Calculated properties

When trigonal Bi2UO6 (P-3m1) is calculated with LDA+U, the static k value is 36.8. When triclinic C7H11NO5 (P-1) (uniaxial strain ∥ [010]: +1%) is calculated with r2SCAN+D3(BJ) (remark: doubtful), the electron effective mass is 6.83 m_0. We ran DFT (r2SCAN) on rhombohedral Cr3Nb3Ge2 (R32) and found that its average volume per atom is 14.4 Å³ per atom. When tetragonal In3Cr4Hf (P4/mmm) is calculated with PET-OMat-S (machine-learned potential) (remark: without LO-TO splitting), the highest-frequency Γ mode without LO–TO splitting is 199 cm-1. We ran DFT (r2SCAN) on rhombohedral Sn2Cu4MgSr (R-3m) and found that its N(E) within ~0.2 eV of E_F is 0.289 states/eV per atom. We ran DFT (LDA) on tetragonal SnAgLiN2 (P-4m2) and found that its stiffness matrix element C44 is 28.98 GPa, its Poisson's ratio (Voigt–Reuss–Hill average) is 0.313, its isotropic aggregate V_P is 5.105 km/s, its aggregate shear-wave velocity V_S is 2.664 km/s and its θ_D from the mean sound velocity is 372.3 K. When MgCrCo2B4 (Pmmm) is calculated with DFT (PBEsol), the N(E) within ~0.2 eV of E_F is 0.503 states/eV per atom, the G_VRH is 116.0 GPa, the VRH Young's modulus is 289.8 GPa, the Poisson's ratio (Voigt–Reuss–Hill average) is 0.249, the isotropic aggregate V_P is 7.884 km/s and the aggregate shear-wave velocity V_S is 4.560 km/s. When orthorhombic Zr2HfN (Immm) ((001) plane strained biaxially by -1.5%) is calculated with DFT (PBEsol), the average volume per atom is 17.3 Å³ per atom. When cubic AuCoRu6 (Pm-3) is calculated with SevenNet-l3i5 (machine-learned potential), the ΔH_f is 0.32 eV atom⁻¹. We ran hybrid DFT (HSE06) on Ca2GeS4 (P21/m) and found that its computed smallest direct gap is 3.383 eV. When orthorhombic CoFe2B2 (Immm) is calculated with DFT (PBEsol), the average volume per atom is 8.4 Å³ per atom. When BaAuGa2 (Cmcm) is calculated with hybrid DFT (HSE06), the compression modulus is 48 GPa.